Crystal & Symmetry & Functional & Result \\
\hline
LaPtSn & P31m & HSE & mean density of states in a window of roughly ±0.4 eV centred on E$_{F}$ 0.251 states/eV per atom \\
Mg$_{4}$La$_{4}$N$_{4}$SO$_{3}$ & Cm & MACE-MPA-0 (machine-learned potential) & volume per atom 17.8 A^3/atom \\